cubic Au (Fm-3m), hop of a single Ge impurity into an adjacent Au vacancy, migration path of 2.92 Å, initial-to-final site vector (0, 0.5, 0.5) in crystal coordinates | PBEsol (remark: not checked against measurements) | energy barrier 0.27 eV
cubic Cu (Fm-3m), hop of a single Ag impurity into an adjacent Cu vacancy, migration path of 2.53 Å, initial-to-final site vector (0, 0.5, 0.5) in crystal coordinates | PBEsol (remark: not checked against measurements) | energy barrier 0.61 eV
cubic Rh (Fm-3m), hop of a single In impurity into an adjacent Rh vacancy, migration path of 2.69 Å, initial-to-final site vector (0, 0.5, 0.5) in crystal coordinates | PBEsol (remark: not checked against measurements) | energy barrier 0.77 eV
trigonal Cu2Al3 (P-3m1), vacancy-mediated Al self-diffusion jump, 2.8 Å hop from the Al 2d site to a symmetry-equivalent site, Δr = (0.33, 0.67, 0.3) in fractional coordinates | r2SCAN (remark: not checked against measurements) | energy barrier 0.55 eV
cubic Ir (Fm-3m), hop of a single W impurity into an adjacent Ir vacancy, migration path of 2.72 Å, initial-to-final site vector (0, 0.5, 0.5) in crystal coordinates | RPBE (remark: not checked against measurements) | energy barrier 2.91 eV
hexagonal NbSi2 (P6_222), vacancy-mediated Nb self-diffusion jump, migration path of 3.25 Å, initial-to-final site vector (0.5, 0, -0.33) in crystal coordinates | PBEsol (remark: not checked against measurements) | energy barrier 4.82 eV
Al3V (I4/mmm), jump of one host Al atom into a neighboring Al vacancy, 2.78 Å jump with fractional vector -0.5, 0, -0.25, from the 2b Al site to the 4d Al site, D022 structure | r2SCAN (remark: not checked against measurements) | energy barrier 1.01 eV | energy barrier of the reverse jump 1.25 eV
cubic Mo (Im-3m), hop of a single Ti impurity into an adjacent Mo vacancy, migration path of 2.73 Å, initial-to-final site vector (0.5, 0.5, 0.5) in crystal coordinates | RPBE (remark: not checked against measurements) | energy barrier 1.06 eV
TiSi2 (Cmcm), jump of one host Ti atom into a neighboring Ti vacancy, 3.53 Å jump with fractional vector 1, 0, 0 | RPBE (remark: not checked against measurements) | energy barrier 5.14 eV
cubic W (Im-3m), hop of a single Zn impurity into an adjacent W vacancy, migration path of 2.74 Å, initial-to-final site vector (0.5, 0.5, 0.5) in crystal coordinates | r2SCAN (remark: not checked against measurements) | energy barrier 0.42 eV
hexagonal Ru (P6_3/mmc), hop of a single Sn impurity into an adjacent Ru vacancy, migration path of 2.7 Å, initial-to-final site vector (1, 1, 0) in crystal coordinates | r2SCAN (remark: not checked against measurements) | energy barrier 0.94 eV
cubic PtAl (P2_13), vacancy-mediated Pt self-diffusion jump, migration path of 3.02 Å, initial-to-final site vector (0.19, -0.31, 0.5) in crystal coordinates | PBEsol (remark: not checked against measurements) | energy barrier 2.37 eV
orthorhombic Al2Ti (Cmmm), vacancy-mediated Ti self-diffusion jump, initial and final sites 3.99 Å apart, fractional Δr = (0, 0, 1), lattice parameter a smaller than b | RPBE (remark: not checked against measurements) | energy barrier 5.10 eV
CuAl (C2/m), jump of one host Cu atom into a neighboring Cu vacancy, 2.63 Å jump with fractional vector -0.15, 0, -0.47, from the 4i Cu site whose nearest neighbor is Al at 2.38 Å to the 4i Cu site whose nearest neighbor is Al at 2.49 Å, cell with β = 125° | r2SCAN (remark: not checked against measurements) | energy barrier 1.06 eV | energy barrier of the reverse jump 0.86 eV
Al (Fm-3m), jump of one host Al atom into a neighboring Al vacancy, 2.83 Å jump with fractional vector 0, 0.5, 0.5 | PBEsol (remark: not checked against measurements) | energy barrier 0.60 eV
tetragonal Ru2Al3 (I4/mmm), vacancy-mediated Al self-diffusion jump, Al(2a) → Al(4e) jump, d = 2.77 Å, fractional displacement (0, 0, -0.19) | RPBE (remark: not checked against measurements) | energy barrier 1.81 eV | energy barrier of the reverse jump 0.56 eV
cubic Al3Lu (Pm-3m), vacancy-mediated Al self-diffusion jump, migration path of 2.94 Å, initial-to-final site vector (0.5, 0, 0.5) in crystal coordinates | RPBE (remark: not checked against measurements) | energy barrier 0.76 eV
cubic Al2Ca (Fd-3m), vacancy-mediated Al self-diffusion jump, migration path of 2.82 Å, initial-to-final site vector (0, 0.25, 0.25) in crystal coordinates | PBEsol (remark: not checked against measurements) | energy barrier 0.78 eV
monoclinic Al8Mo3 (C2/m), vacancy-mediated Al self-diffusion jump, 2.65 Å hop between equivalent Al 4i sites (nearest neighbor Al at 2.65 Å), jump vector (-0.04, -0.5, 0.18) in fractional coordinates, β = 101° | PBEsol (remark: not checked against measurements) | energy barrier 0.53 eV
ZrSi2 (Cmcm), jump of one host Zr atom into a neighboring Zr vacancy, 3.67 Å jump with fractional vector 0, 0, -1 | PBEsol (remark: not checked against measurements) | energy barrier 5.41 eV
cubic RhSi (P2_13), vacancy-mediated Rh self-diffusion jump, migration path of 2.89 Å, initial-to-final site vector (-0.19, -0.31, 0.5) in crystal coordinates | PBEsol (remark: not checked against measurements) | energy barrier 2.86 eV
tetragonal CuAl2 (I4/mcm), vacancy-mediated Al self-diffusion jump, migration path of 3.07 Å, initial-to-final site vector (-0.32, 0, -0.5) in crystal coordinates | r2SCAN (remark: not checked against measurements) | energy barrier 1.16 eV
cubic Nb (Im-3m), hop of a single Ta impurity into an adjacent Nb vacancy, migration path of 2.86 Å, initial-to-final site vector (0.5, 0.5, 0.5) in crystal coordinates | r2SCAN (remark: not checked against measurements) | energy barrier 0.82 eV